Simulation summary

MoLa2O6 [I41/acd], negative charge carriers (e⁻) by r²SCAN + spin-orbit coupling -> Seebeck coefficient at 900 K (doping 1e+18 per cm³) -794 μV/K, Seebeck coefficient at 900 K (doping 1e+19 per cm³) -595 μV/K, Seebeck coefficient at 900 K (doping 1e+20 per cm³) -398 μV/K, Seebeck coefficient at 900 K (doping 1e+21 per cm³) -208 μV/K
Ge2SeS [Pmc21], holes by HSE06 + spin-orbit coupling -> Seebeck coefficient at 300 K (doping 1e+18 per cm³) 506 μV/K, Seebeck coefficient at 300 K (doping 1e+19 per cm³) 313 μV/K, Seebeck coefficient at 300 K (doping 1e+20 per cm³) 156 μV/K, Seebeck coefficient at 300 K (doping 1e+21 per cm³) 61 μV/K